Simulation summary

Within PBEsol, a neutral v(Pt) center in Ru2Pt (space group #155) (24-atom supercell) is found to have a D(E) averaged from about 0.4 eV below to about 0.4 eV above E_F of 1.077 states/eV per atom.
Within PBE, AlBAs2 (space group #12) is found to have a unit-cell parameter a of 12.61 Å, a lattice parameter b of 3.641 Å, a c lattice constant of 6.555 Å, a ρ of 4.193 g/cm3, a mean NN distance of 2.107 Å and a cell angle beta (conventional cell) of 99.18 degrees.